| Formula | Case | Theory | Remark | ν_O-H (harmonic) [1/cm] | O-H bond length [Å] | Bader charge on H [e] |
|---|---|---|---|---|---|---|
| interstitial H in amorphous InGaZnO4 | charge -1, as a hydroxyl whose O is bonded to Zn at 1.93 Å, In at 2.25 Å, In at 2.33 Å, with the next O 2.25 Å from H | r2SCAN meta-GGA | a learned potential made the glass; this method's wavenumbers just missed their lab check | 3609 | 0.973 | 0.60 |